Q: What does HSE give for a nearest-neighbor Cl(C)–Ti(Si) pair in 4H-silicon carbide (P6₃mc) (4H polytype, charge 0, spin 1/2, on the quasi-cubic site of C and the quasi-cubic site of Si, about Cs symmetry, nucleus: Ti with 4 C at 1.96 to 2.39 Å, 1 Cl at 2.41 Å and 1 Si at 2.64 Å, part of the defect and with the most spin) (remark: transition-metal guests' couplings missed their lab check; the ground state is unsure; much of the isotropic part may be the PAW potential's error; the orbital term is left out, and may be large)?
A: The ⁴⁷Ti isotropic hyperfine coupling constant is 36.2 MHz.